Formula, Space group, Functional, Net magnetic moment [μB/atom]
CoNi3Se2S2, Cmm2, MS1, 0.15